At the HSE06 level, the Ca_As^{0} defect in Ca3AsP2 (space group P-62m) (36 atoms per supercell) (remark: doubtful) shows a total magnetization of the cell of 0.000 μB and a maximum local spin moment of 0.000 μB.
At the r2SCAN+rVV10 level, the Cd_Zn defect in ZnBi2MnO6 (space group R3) (1 in every 4 substituted) shows a total magnetization of the cell of 12 μB and a maximum local spin moment of 2.608 μB.
According to HLE17, the v_Ca^{0} defect in calcium metaniobate (space group C2/m) (36 atoms per supercell) has a total magnetization of the cell of 2 μB and a maximum local spin moment of 0.305 μB.
At the MS-PBEl level, the Va_Rb^{0} defect (7-fold site) in Rb2LiVO4 (space group Cmc2_1) (32 atoms per supercell) shows a total magnetization of the cell of 1 μB and a maximum local spin moment of 0.134 μB.
At the r2SCAN+D3(BJ)-ATM level, B substituting for C (site 1 of 2) in NaLa2C3O9F (space group P-6m2) (1 in 9) shows a total magnetization of the cell of 1 μB and a maximum local spin moment of 0.202 μB.
According to optB88-vdW, the Mn_Al defect (site 4 of 4) in kyanite (Al2SiO5) (1 in every 8 substituted) has a total magnetization of the cell of 4 μB and a maximum local spin moment of 3.521 μB.
According to r2SCAN, the Mo_Mg defect (site 2 of 2) in clinoenstatite-type magnesium metagermanate (Mo doping level: 25%) (remark: doubtful: the moment doesn't fit the electron count, so bands are partly filled on this k-mesh) has a total magnetization of the cell of 2.928 μB and a maximum local spin moment of 1.932 μB.
At the N12 level, the Cr_Si^{0} defect in chromium disilicide (space group Fddd) (36 atoms per supercell) shows a total magnetization of the cell of 2.038 μB and a maximum local spin moment of 1.741 μB.
According to rVV10, Fe substituting for Sb in Sb2Se2Te (space group R-3m) (1 in 14) has a total magnetization of the cell of 5 μB and a maximum local spin moment of 3.380 μB.
According to PBEsol, a neutral Br vacancy in RbKBrI (space group P4/mmm) (32-atom cell) (remark: doubtful: the moment doesn't fit the electron count, so bands are partly filled on this k-mesh) has a total magnetization of the cell of 0.758 μB and a maximum local spin moment of 0.007 μB.
At the MS1 level, the Os_i^{0} defect in NbOsSb (space group F-43m) (24 atoms per supercell) (remark: doubtful: the moment doesn't fit the electron count, so bands are partly filled on this k-mesh) shows a total magnetization of the cell of 1.778 μB and a maximum local spin moment of 0.191 μB.
At the r2SCAN level, the O_Cl defect (5-fold site) in FrCuCl3 (space group C2/c) (1 in every 18 substituted) shows a total magnetization of the cell of 5 μB and a maximum local spin moment of 0.634 μB.
At the PBEsol level, the Cl_Se defect in BeAg2SnSe4 (space group I-4) (1 in every 16 substituted) shows a total magnetization of the cell of 0.926 μB and a maximum local spin moment of 0.156 μB.
At the LDA level, In substituting for Ge (next to 1 Ge and 3 P) in Ge3AsP2 (space group C2/m) (1 in 18) (remark: doubtful) shows a total magnetization of the cell of 0.122 μB and a maximum local spin moment of 0.009 μB.
According to r2SCAN+rVV10, the Mn_Si defect in sinoite (disilicon dinitride oxide) (1 in every 16 substituted) has a total magnetization of the cell of 3 μB and a maximum local spin moment of 2.458 μB.
At the r2SCAN level, the Bi_Se defect (site 2 of 5) in ordered HfS0.75Se1.25 (space group Pm) (1 in every 10 substituted) (remark: doubtful) shows a total magnetization of the cell of 0.111 μB and a maximum local spin moment of 0.035 μB.